Crystal	Space group	Case	Functional	Remark	Result
gallium mononitride	-	Ga interstitial paired with Ca at the Ga position (Ga_i–Ca_Ga), global-minimum configuration found for each charge state	DD-r²SCAN	not checked against measurements	lowest principal value of the force dipole tensor at defect charge q = 0 (positive when it dilates the crystal) 26.9 eV; middle principal value of the elastic dipole tensor Pij at q = 0 (positive = expands the crystal) 36.8 eV; elastic dipole tensor, max. principal value (q = 0, > 0 for expansion) 50.9 eV
m-hafnium(IV) oxide	-	Sn at the Hf position paired with Nb at the Hf position (Sn_Hf–Nb_Hf), global-minimum configuration found for each charge state	DD-r²SCAN	its two charges lie on unlike sites or axes; not checked against measurements	transition level (2-/0) above Ev 5.15 eV; rate of change with pressure of ET − EV for the (0/-2) level 49 meV/GPa; pressure coefficient of the (0/-2) transition level relative to the conduction band, as depth below the CBM -42 meV/GPa
m-phase HfO2(001) contacted on both sides by Ti3AlC(001)	-	Al atom (bonded to 7 Ti at 2.72 to 2.90 Å, 1 Al at 2.74 Å and 1 Hf at 3.35 Å; bonded to the added Al; in the electrode's outer plane) at Al on Ti's site (in the electrode's outer plane) in a stack	r²SCAN ΔSCF	atoms' shifts narrowly missed their lab check; one small model of the interface; the stack's own moments are left out; the frozen core made Al's shifts 12% off in test molecules	Al 2p CLS vs. the same atom with the defect absent 0.19 eV
near-interfacial V_O defect with one S atom added, a-Al2O3 on a-SiO2	-	a-Al2O3 side of interface 1, d = 0.6 Å	HSE06	one site in one model; not checked against measurements	reaction energy for defect passivation referenced to orthorhombic S8 (negative for exothermic), Fermi level at gap centre of amorphous Al2O3 -1.27 eV; energy of the passivation reaction with H2S that releases H2 (negative = exothermic), EF at midgap of amorphous Al2O3 -0.85 eV
P substituting for Sc at the coincidence interface of Al3Sc(111) with Si-terminated 3C-SiC(111)	-	one solute atom per 1.16 nm², matched at 4:13 surface cells, rotated by 13.9°, SiC strained by 4.1% and 4.1%	r2SCAN	this method missed its lab check; an idealized interface, with no sites tried inside the SiC; the conductor would break within itself first; includes a transfer of charge that parted faces wouldn't have	Rice-Wang change in work of separation per solute atom, solute on the SiC fracture surface (negative if embrittling) -0.01 eV; solute effect on work of separation, ΔW_sep per unit area, solute on the SiC cleavage surface 0.00 J/m^2
thermal ALD of TiSi2 on Si-terminated C54-TiSi2(111) from Ti(CH3)Cl3, then SiCl4, then H2	-	doses: 10 Pa for 2 s then 100 Pa for 10 s then 100 Pa for 10 s, with 5 s purges	a mean-field microkinetic model on r²SCAN+rVV10//rev-vdW-DF2 (worse than guessing on published processes)	this model missed its lab check; the model has no sink for the precursor's carbon, so any that stays limits growth; saturation is unsure, as dense layers rebuild the surface; no growth of TiSi2, with solid TiC favoured; that may be false, as this functional puts deposition too far uphill	net Si growth per cycle at 300 °C -0.0060 atoms/nm²
zinc-blende InAs	F-43m	Pb on In's site, charge +1, no free-carrier scattering	HSE06 (partly with r²SCAN force constants) + T-matrix and Boltzmann transport	the same calculation in r2SCAN missed its lab check on dopants that give free carriers; the defect's scattering is probably a little low	critical defect density nc for a 10% loss of lattice thermal conductivity (LTC) at room temperature 1.7e+19 cm⁻³; critical defect density nc for a 50% loss of lattice thermal conductivity (LTC) at room temperature 3.3e+20 cm⁻³
boron nitride	F-43m, #216	N recoil, 4-fold coordinated by B, 184 atoms in the cell, 0 K, knock-on direction ≈3° from [-1-1-1] and 3° from an outward bond vector, B atom 1.6 Å ahead and 0.1 Å off that line	r²SCAN molecular dynamics	-	maximum kinetic energy of any atom other than the PKA at a recoil energy of 88.7 eV 66.1 eV; maximum kinetic energy of any atom other than the PKA at a recoil energy of 97.2 eV 73.4 eV; maximum kinetic energy of any atom other than the PKA at a recoil energy of 106 eV 81.1 eV
amorphous 2:1:1 indium-gallium-zinc oxide	-	Zn atom (bonded to 6 O; 3.93 Å from the defect) at an O vacancy holding one H (charge -1; as H on metal; the missing O was bonded to 3 In and 1 Zn; nearest metals In at 1.8 Å, In at 2.1 Å, Zn at 2.2 Å, In at 2.3 Å and Ga at 3.2 Å)	LAK on r²SCAN geometries	such values missed their lab check; a learned potential made the glass; it may ionize in a larger cell; metals trap two of the electrons, and in HSE06 such forms are almost never as stable as charge +1; the sign means little, as η is near 1	zinc-67 quadrupolar coupling C_Q -13.5 MHz
additional Ar atom in a-WSi2	-	in one cell, at the highest saddle of the easiest endless path, with nearby atoms W 2.59, Si 2.61, Si 2.62, Si 2.65, Si 2.70, W 3.21, W 3.32 Å away	r2SCAN	a learned potential made the glass; no mode is imaginary here, as the unstable one also moves the host	wavenumber of the lowest of three localised argon modes in a rigid host 48 cm-1; frozen-host Ar vibrational frequency ν2 (second of three in ascending order) 247 cm-1; highest of the three normal-mode frequencies of argon in a rigid host 296 cm-1
ferroelectric o-phase (Pca21) Hf0.5Zr0.5O2 (001) layer between two grounded O-terminated RuO2 (100) contacts	-	8 cation planes thick, ordered alloy, rutile RuO2 strained to fit the film, abrupt single-domain model, polarization counted from cubic fluorite, with 1 O removed for each outermost cation at its top interface	RPBE on r²SCAN+rVV10 geometries	not checked against measurements; an electrode reconstructed; sensitive to spin; such voltages were far off in lab checks, mostly with the wrong sign	built-in potential at zero displacement field (top minus bottom electron barrier) -0.41 V
(101) surface of α-cristobalite SiO2 bearing 2.4 trimethylsiloxy and 2.4 OH groups per square nanometer	-	C atom (in C5H5F3O2; bonded to 3 F and C) of reacted trifluoroacetylacetone (enol) (turned into C6H8F3O2 (with CH3 from the slab, on Si)), adsorbate coverage of 0.61 per nm²	PBEsol ΔSCF on r²SCAN+rVV10 geometries	not checked against measurements; one of several forms of this termination; other products may be lower	core-level C 1s binding-energy shift (relative to C bonded to 3 F and C in gaseous Htfac) -1.54 eV
CHOH adsorbed on Rh(211) with a precoverage of 9.4 CO nm⁻²	-	A = 1.07 nm²	r²SCAN+rVV10//rev-vdW-DF2	the same calculation in rev-vdW-DF2 missed its lab check on clean surfaces; the slab's lower magnetic state isn't used	energy of formation from CH4(g), H2O(g) and H2(g) 1.25 eV
Mo(PhMe)2/H2O thermal ALD process for Mo on Mo(110)	-	doses: 10 Pa for 2 s then 100 Pa for 10 s, with 5 s purges	a mean-field microkinetic model on optB88-vdW//rev-vdW-DF2 (worse than guessing on published processes)	this model missed its lab check; the model has no sink for the precursor's carbon, so any that stays limits growth; saturation is unsure, as dense layers rebuild the surface; no growth of Mo, with solid C favoured; that may be false, as this functional puts deposition too far uphill	net Mo growth per cycle at 300 °C 0.026 atoms/nm²
tetragonal rutile tin(IV) oxide	-	interstitial H atom paired with Zn at the Sn position (H_i–Zn_Sn), charge 0, spin 1/2, about C1 symmetry, nucleus: Sn with 6 O at 2.01 to 2.15 Å, 2.15 Å from the atom with the most spin	r²SCAN on HSE06 geometries	the isotropic part lacks core polarization	isotropic ¹¹⁹Sn hyperfine coupling constant A_iso 151 MHz; anisotropic ¹¹⁹Sn hyperfine coupling constant b (A∥ = a + 2b) 5.50 MHz
4H-carborundum	-	vacancy on the C sublattice paired with Al at the Si position (V_C–Al_Si), hexagonal (h) C site and quasicubic (k) Si site, spin moment 0 μB (q = +1) and 1 μB (q = 0), metastable at q = +1	HISS	from an extrapolated curve; such barriers missed their lab check, and real ones can be far lower	height of the crossing point above the initial-state minimum in the configuration coordinate diagram, electron capture at q = +1 0.56 eV
aqueous conversion of [NiF4(H2O)2]⁻ (octahedral, doublet) to [NiF4(H2O)]⁻ (trigonal bipyramidal, quartet)	-	H₂O(l) used to balance the equation	ωB97M-V/SMD//B3LYP-D4 with no outer waters	not checked against measurements	Gibbs energy change under standard-state conditions at 25 °C 20.3 kJ mol⁻¹
MgZnO2(Pmc21):In_Mg 6.25%, 1.3×10²¹ cm⁻³	-	ordered alloy phase, periodic dopants in the neutral charge state, undoped r2SCAN lattice vectors, spin-orbit effects omitted	r2SCAN	the same calculation in HSE06 missed its lab check	Burstein–Moss shift ΔEBM (undoped host, rigid bands, same electron concentration) 1.109 eV; optical effective mass of the undoped host in the rigid-band approximation at the same electron concentration 0.506 m0; bare plasma energy for the same number of electrons in the rigid bands of the undoped host 1.90 eV
amorphous-phase As2Se3	-	reaction As-Se + HF → As-F + H-Se of one molecule with one As-Se bond, once the molecule has reacted with one 2.41 Å bond between the attacked As (bonded to 3 Se) and the leaving Se (bonded to 2 As, bond angle 89°), selected for its low transition state	r²SCAN+rVV10	a learned potential made the glass	atoms-in-molecules (AIM) charge on the As undergoing attack 0.98 e; Bader charge on the leaving Se atom -0.08 e; net Bader charge on the reacting molecule's F -0.70 e; QTAIM charge of the transferred H atom -0.02 e
moly disilicide	I4/mmm, #139	0.2 atomic percent excess silicon	PBEsol + dilute-defect thermodynamics	the same calculation in r2SCAN missed its lab check on diffusion in compounds; may not be converged with the cell's size	total effective activation energy (vacancy formation plus migration) for diffusion perpendicular to the c axis by Si vacancies at 300 °C 4.13 eV; Q_eff ⊥ c (300 °C, Mo antisite-vacancy pair, formation + migration) 11.46 eV; basal-plane apparent activation energy for diffusion by the Si interstitial mechanism at 300 °C, formation plus migration 4.34 eV
bare ruthenium (0001) substrate	-	band of the Si-H stretch of SiH bonded to three Ru (one mode per cell) at the reacting site after the step SiH3(NiPr2) → SiH3* + NiPr2*, simulation cell of 1.0 nm²	r²SCAN+rVV10	not checked against measurements; the product may have lower forms	IIR per cell (E ⊥ surface) 23 km/mol
ZnMgO2	Pmc2_1, #26	Ba at the Zn position (Ba_Zn), ordered alloy	HSE06	the host's gap may be too narrow	donor level (0/1+) above Ev 0.22 eV; donor ionization energy (0/1+) 3.64 eV
Ag diffusion along the coincidence interface of Ir(111) with O-terminated α-quartz SiO2(0001)	-	matched at 13:4 surface cells, rotated by 13.9°, SiO2 strained by -0.4% and -0.4%	PBEsol	the same calculation in r2SCAN missed its lab check; an idealized interface	relative energy of substitutional Ag, referenced to the most stable Ag state there 0.00 eV; excess energy of the Ag_Ir–V_Ir defect complex over the most favorable Ag state there 0.13 eV; relative energy of the Ag interstitial or interstitialcy, referenced to the most stable Ag state there 0.82 eV
clean In-adatom InN(000-1)-(2×2) surface	-	reaction H2(g) → H* + H* (dissociative adsorption; H goes to the N rest atom and H to the In adatom) at an adatom and the nearest rest atom (bare In and bare N), surface supercell of 1.30 nm²	r²SCAN+rVV10	not checked against measurements	E_ads before reaction (negative = bound) -0.10 eV; energy of reaction, from isolated reactants to product -2.69 eV
amorphous 5:1:6 indium-gallium-zinc oxide	-	Zn atom (bonded to 4 O; 3.65 Å from the defect) at an O vacancy holding one H (charge +1; as H on metal; the missing O was bonded to 2 In and 2 Zn; nearest metals In at 1.8 Å, In at 2.1 Å, Zn at 2.4 Å, Zn at 2.7 Å and Zn at 2.9 Å)	r2SCAN	such values missed their lab check; a learned potential made the glass; includes a lasting rearrangement of the glass	zinc-67 quadrupolar coupling C_Q -20.5 MHz; electric-field-gradient (EFG) asymmetry η 0.79
GaSb	F-43m	under a constant hydrostatic tension of 2 GPa, in tension along [100], other stresses relaxed, stress and strain counted from the hydrostatic state	r2SCAN	-	transverse strain ε_[010] under an applied tensile strain of 1% -0.2 %; transverse strain ε_[010] under an applied tensile strain of 2.5% -0.6 %; transverse strain ε_[010] under an applied tensile strain of 5% -1.2 %; transverse strain ε_[010] under an applied tensile strain of 7.5% -1.6 %; transverse strain ε_[010] under an applied tensile strain of 10% -2.0 %; transverse strain ε_[010] under an applied tensile strain of 12.5% -2.3 %
a bilayer of GaSe-type Ga2SSe (S-Ga-Ga-Se from the bottom) on PtSe2 in AbC CbbC stacking	-	sites lettered from the bottom, anions in capitals, strained to a common lattice	HSE06-D3(BJ) on r²SCAN+rVV10 geometries	not checked against measurements; sensitive to the layer spacing, which this method didn't relax	energy relative to AbC AccA stacking 128.37 meV per unit cell
Al7InN8	Cm, #8	Re at the In position (Re_In), ordered alloy	DD-RSH-CAM	spin-orbit coupling matters here, and is left out; less sure for a partly filled d or f shell	donor level (0/1+) above Ev 3.76 eV; donor ionization energy (0/1+) 1.45 eV; acceptor ionization energy (1-/0) 4.33 eV; acceptor level (1-/0) below Ec 0.89 eV
initially unpassivated In0.5Ga0.5As(110) with chlorine adsorbed to an areal density of 11.0 atoms/nm²	-	cell area 1.46 nm²	r²SCAN+rVV10	a rebuilt layer, which a real surface needn't reach; the alloy is an ordered stand-in	mean QTAIM (Bader) atomic charge in the starting surface, surface In subsequently bonded to 1 added Cl 0.79 e; mean atoms-in-molecules (AIM) Bader charge after the modification for surface In having 1 added Cl in its coordination shell 1.01 e; avg. In-As back bond length, surface before modification, intact bonds, surface In with 1 added Cl 2.637 Å; dbb(In–As), mean over intact back bonds, after modification, surface In bonded to 1 added Cl 2.631 Å
lone gallium atom on a free-standing one-layer 1T-HfSe2 membrane with two Se vacancies, one in each face and as near each other as possible	-	-	RPBE on r²SCAN+rVV10 geometries	not checked against measurements; may not be converged; the empty opening is metastable; assumes that the spin changes freely; leaving the opening costs more	out-of-plane migration barrier through the layer from the landing site 0.42 eV
reaction Al(C2H5)3* → Al(C2H5)2* + C2H5* on Al-terminated γ-TiAl(110) precovered with 17.5 F per nm²	-	A = 1.37 nm²	harmonic transition-state theory on optB88-vdW//rev-vdW-DF2	the same calculation in rev-vdW-DF2 missed its lab check on clean surfaces' barriers; the layer has a lower arrangement that the search missed; the barrier may be too high, as the path starts above the reactants' lowest state; the surface itself rearranges; the search may have missed a lower arrangement of the layer; may include a further rebuilding of the surface; any barrier to entering the layer is left out; may be too fast, as any rise to the separated fragments isn't counted	log10(reaction probability per collision from the gas) at 300 °C, site blocking by the layer ignored -2.1
antipolar orthorhombic (Pbca) HfO2 with S on 1.56% of the anion sites	-	Hf32O63S cell at its equilibrium lattice parameters	r²SCAN+rVV10	not checked against measurements	computed energy band gap (counting any defect levels) 3.94 eV